Simulation summary

Calculations on Sn$_2$MgF$_9$ [P$\bar{1}$] with DFT (r2SCAN) yield a modulus of rigidity (G) of 19 GPa and a modulus of elasticity of 43 GPa.
Calculations on Sc7Pd39Sn8SiB [Imm2] with DFT (r2SCAN) yield a formation energy from the elements of -0.64 eV per atom.
Calculations on Zn$_2$Rh$_4$Ni$_4$CsAs$_4$ [P4/mmm] with r2SCAN+rVV10 (remark: the magnetic order is undecided) yield a total magnetic moment per atom of 0.03 μB per atom.
With RPBE, we obtain for the (001) surface of TaPd5Te [P4/mmm] (remark: relaxed again to a volume 8% larger than its try's) a ΔE_H (RPBE) of 0.04 eV.
Calculations on TlNaAs$_4$O$_{12}$ [C2/m] with G0W0 from r2SCAN yield a theoretical fundamental band gap from G₀W₀ of 3.68 eV.
Calculations on ordered NiTe$_{1.5}$Se$_{0.5}$ [P6$_3$mc] with r2SCAN+rVV10 yield a total magnetic moment per atom of 0.00 μB per atom.
Calculations on Ag$_2$K$_4$Se [I$\bar{4}$2d] with hybrid DFT (HSE06) yield a theoretical energy gap of 1.54 eV.
Calculations on Li4CaZn [P-6m2] with DFT (r2SCAN) yield an average volume per atom of 21.8 Å³/atom.